monoclinic MgO₅Zn₄ (No. 12), +1.5% strain applied along the [001] axis by r2SCAN+D4 (remark: doubtful) => hole effective mass (harmonic mean over directions) 0.895 m₀
tetragonal CdCl₄Mg (No. 82) by DFT (PBE) (remark: doubtful) => hole effective mass (harmonic mean over directions) 3.008 m₀
trigonal AlGa₂P₂Sb (No. 156) by mBJ => hole effective mass (harmonic mean over directions) 0.273 m₀
SrBiCuSe3 (Cmcm) by DFT (PBEsol) => hole effective mass (harmonic mean over directions) 1.274 m₀
aktashite (As₄Cu₆Hg₃S₁₂), +1.5% strain applied along the [0001] axis by DFT (PBE) (remark: doubtful: the gap is so narrow that the bands may be inverted) => hole effective mass (harmonic mean over directions) 0.203 m₀
orthorhombic Mo₃S₈W (No. 44) by optB86b-vdW => hole effective mass (harmonic mean over directions) 0.700 m₀
beta-silicon tetrabromide by rev-vdW-DF2 => hole effective mass (harmonic mean over directions) 2.676 m₀
trigonal CdTe₂Zn (No. 156), at 6 GPa by DFT (PBEsol) => hole effective mass (harmonic mean over directions) 0.226 m₀